With DFT (r2SCAN), we obtain for CdNi5P3 in Cmcm a formation enthalpy of -0.4 eV per atom.